Computed values

| compound | symmetry | case | functional | result |
|---|---|---|---|---|
| ditungsten carbide (W₂C) | P-31m, #162 | vacancy-assisted Re migration, substitutional on the W site, paired with V_W | r²SCAN | Bader charge on Re in the most stable configuration 0.38 e; magnetic moment of Re in the lowest-energy state 0 Bohr magnetons; ΔV_rel (ground state) -4.8 Å^3; closest Re-C contact in the lowest-energy structure 2.07 angstrom |
| TiTaN₂ | I4₁/amd, #141 | Re on the Ta site (ReTa), ordered alloy | r²SCAN | partial charge on rhenium from Bader analysis 1.16 e; atomic magnetic moment of rhenium 0 Bohr magnetons; relaxation volume 0.7 Å^3; shortest Re-N interatomic distance 2.14 angstrom; shortest Re-Ti interatomic distance 2.72 angstrom; shortest Re-Ta interatomic distance 2.75 angstrom |